First-principles data

Calculations on the initial uptake of (cyclopentadienyl)trimethoxohafnium with no inhibitor on bare W(110) versus amorphous Si3N4 with 4.3 NH2 and 4.3 NH per nm² (precursor at 10 Pa) with transition-state theory on rev-vdW-DF2//r2SCAN+rVV10 (no better than guessing on published processes) (remark: this method missed its lab check on sticking probabilities; first steps on ideal surfaces, not a film's selectivity; one patch of a glass that a learned potential made; the slab has a lower form; this approach missed its lab check on selectivity; uptake on W(110) may be too high) yield a log10 of the W(110)/Si3N4 uptake rate ratio at 150 °C of 5.4, a log10 of the W(110)/Si3N4 uptake rate ratio at 250 °C of 6.0 and a log10 of the W(110)/Si3N4 uptake rate ratio at 350 °C of 6.5. With ωB97M-V/C-PCM//B3LYP-D4 with no outer waters and a literature proton hydration energy, we obtain for the aqueous half-reaction [Cu(C2H2O2S)(H2O)3] + e⁻ ⇌ [Cu(C2H2O2S)(H2O)2]⁻ + H2O (ligand, in any protonation state: thioglycolate) (remark: the same calculation in ωB97M-V/SMD missed its lab check) a standard half-cell reduction potential versus SHE of 0.09 V. With LAK ΔSCF on r2SCAN geometries, we obtain for an In atom (neighbours O at 2.13, 2.22, 2.30, 2.36, 2.36 and 2.54 Å; H at 1.95 Å; nearest metal Ga at 3.19 Å; 1.95 Å from the defect) at an O vacancy holding two H (charge 0; as two H on metals; the missing O was bonded to 1 In and 2 Ga; nearest metals Ga at 1.9 Å, Ga at 2.0 Å, In at 2.2 Å, In at 3.2 Å and Ga at 3.2 Å) in amorphous In-Ga oxide (In:Ga = 1:1) (remark: not checked against measurements; a learned potential made the glass) a ΔEB(In 3d) with respect to the pristine-film In average of 0.30 eV. With r2SCAN, we obtain for an excess oxygen atom in a-Ti35Al15N50 (mean over cells, without zero-point energy) (remark: not checked against measurements; a most stable site has a host atom moved to another place, and a lower one may have been missed; a learned potential made the glass) a dissolution energy per atom from gaseous triplet O2 at the most stable site of -5.28 eV.